Task: estimate the r2SCAN molecular dynamics result for the recoil ejection of Mo from the surface of initially bare Mo(110), then modified (added S: 3.6 per nm²) (kick along the outward normal to the Mo atom, which has 10 Mo-Mo and 1 Mo-S bonds to the surface and lies 1.68 Å below the highest atom, 0.84 nm² cell at 0 K, one trajectory after a recoil of 8.081 eV).
Answer: instantaneous E_k of Mo in the surface-normal direction at 135.73 fs 1.11 eV, instantaneous E_k of Mo in the surface-normal direction at 173.95 fs 0.76 eV and instantaneous E_k of Mo in the surface-normal direction at 216.42 fs 0.59 eV